First-principles data

With rev-vdW-DF2, we obtain for the reaction Ru(C2H5)Cp(CO)2* → Ru(CH3CH)Cp(CO)2* + H* on Ru(0001) precovered with 3.1 C2H5 per nm² (periodic surface cell of 1.59 square nanometres) (remark: the barrier may be too high, as the path starts above the reactants' lowest state) a r(C···H) of the scissile bond in the transition structure of 1.47 angstrom, a modulus of the imaginary harmonic frequency of the transition structure on a rigid slab of 760 cm⁻¹, a net charge on the adsorbate at the saddle point (Bader partitioning) of -1.01 e and a zero-point energy correction to the forward activation energy of -0.18 eV.